Computed values

## amorphous InGaZnO4 of low density (5.24 g/cm³), O atom (bonded to 1 In, 1 Ga and 2 Zn at 1.87 to 2.29 Å), defect-free, quenched sample 1
r²SCAN with semicore states results
remark: such values missed their lab check; a learned potential made the glass
quadrupole coupling C_Q of ¹⁷O: 1.98 MHz